DFT results

CaCu2O2 (space group I41/amd)
functional: HSE06
calculated least direct gap: 2.81 eV
density: 4.97 g/cm³
energy above competing phases: 44 meV/atom